{"formula": "trigonal PtCoSi", "sg": "P3m1", "xc": "vdW-DF2", "DOS near E_F (about ±0.2 eV) [states/eV per atom]": 0.631, "spin polarization P close to the Fermi level [%]": -39.73, "maximum atom-resolved spin moment [μ_B]": 0.726}
{"formula": "trigonal PbSiCSn", "sg": "P3m1", "xc": "GGA-PBE", "DOS near E_F (about ±0.2 eV) [states/eV per atom]": 0.296}
{"formula": "hexagonal Re₃Co₃Pt₂", "sg": "P6̄m2", "xc": "GGA-PBE", "DOS near E_F (about ±0.2 eV) [states/eV per atom]": 0.950, "spin polarization P close to the Fermi level [%]": -20.49, "maximum atom-resolved spin moment [μ_B]": 0.907}
{"formula": "orthorhombic NiCu₇", "sg": "Cmmm", "xc": "revPBE", "DOS near E_F (about ±0.2 eV) [states/eV per atom]": 0.385}
{"formula": "PdCuAl2", "sg": "P-3m1", "case": "on the lattice of AuCuAl2", "xc": "GGA-PBEsol", "DOS near E_F (about ±0.2 eV) [states/eV per atom]": 0.479, "average v_F [10⁵ m/s]": 8.064}
{"formula": "cubic NiHf₂", "sg": "Fm3̄m", "xc": "vdW-DF-C09", "DOS near E_F (about ±0.2 eV) [states/eV per atom]": 1.539}
{"formula": "RuTiS4", "sg": "Cmmm", "case": "at 2.5 GPa", "xc": "GGA-PBEsol", "DOS near E_F (about ±0.2 eV) [states/eV per atom]": 0.615}
{"formula": "monoclinic Ru₃Co₂Al₅", "sg": "P2/m", "case": "+1.5% [100] uniaxial strain", "xc": "revPBE", "DOS near E_F (about ±0.2 eV) [states/eV per atom]": 0.634}
{"formula": "B2 ruthenium monosilicide", "case": "pressurized to 12 GPa", "xc": "GGA-PBE", "DOS near E_F (about ±0.2 eV) [states/eV per atom]": 0.111}
{"formula": "monoclinic Pt₃NiGeSi₃", "sg": "Pm", "case": "pressurized to 16 GPa", "xc": "optB88-vdW", "DOS near E_F (about ±0.2 eV) [states/eV per atom]": 0.268}
{"formula": "rhombohedral CuNiSeTe", "sg": "R3m", "case": "pressurized to 4 GPa", "xc": "AM05", "DOS near E_F (about ±0.2 eV) [states/eV per atom]": 0.598, "average v_F [10⁵ m/s]": 5.629}
{"formula": "hexagonal Sc₄ZnPb", "sg": "P6̄m2", "xc": "GGA-PBEsol", "DOS near E_F (about ±0.2 eV) [states/eV per atom]": 1.384}
{"formula": "NiAs-type MoN", "sg": "P63/mmc", "xc": "GGA-PBE", "DOS near E_F (about ±0.2 eV) [states/eV per atom]": 0.471, "average v_F [10⁵ m/s]": 6.887}
{"formula": "rhombohedral PbZnTe₂", "sg": "R3̄m", "xc": "GGA-PBEsol", "DOS near E_F (about ±0.2 eV) [states/eV per atom]": 0.207, "average v_F [10⁵ m/s]": 6.067, "modulus of rigidity (Hill average) [GPa]": 19.23, "E_VRH [GPa]": 51.42, "elastic modulus C11 [GPa]": 72.45, "elastic modulus C12 [GPa]": 40.45}
{"formula": "rhombohedral HfSi₄CGe₄", "sg": "R3m", "case": "pressurized to 7.5 GPa", "xc": "LAK", "DOS near E_F (about ±0.2 eV) [states/eV per atom]": 0.413}
{"formula": "SbAlPAs", "sg": "Pmm2", "xc": "r²SCAN", "DOS near E_F (about ±0.2 eV) [states/eV per atom]": 0.231, "average v_F [10⁵ m/s]": 5.963}